DFT results

## Ti₂NbCo₃ intermetallic [Imma], (001)-oriented surface, t_film = 17.6 Å
HSE06 hybrid DFT results
DOS within ~0.2 eV of EF: 0.362 states/eV per atom

## VNi6In [P4/mmm], neutral In vacancy, 32-atom cell
HSE06 hybrid DFT results
DOS within ~0.4 eV of EF: 0.538 states/eV per atom